Simulation summary

formula	symmetry	theory	lowest optical phonon at the zone centre (negative if imaginary) [cm⁻¹]
Pd<sub>7</sub>Cd	No. 225	MACE-MPA-0 (machine-learned potential)	87.90